crystal, case, functional, remark, ground-state QTAIM charge of Hf [e], "final-state Bader charge of Hf, including the core-hole charge [e]", range (max − min) of Hf 4f7/2 shifts over like atoms in the initial-state approximation [eV]
(-111)-oriented monoclinic HfO2 after surface hydroxylation (2.3 × 10¹⁴ terminal and 2.3 × 10¹⁴ bridging OH groups/cm²), "surface Hf atom (bonded to 6 O, and to N of the adsorbate; 1.8 Å below the adsorbate-free surface's top heavy atom; one of 2 alike) beside the adsorbed product of the step O-H* + HfCp(NMe2)3 → O-Hf(C5H5)(NMe2)2* + HNMe2, adsorbed at an areal density of 0.76/nm²", r²SCAN on r²SCAN+rVV10 geometries, the product may have lower forms, 2.64, 2.76, 0.12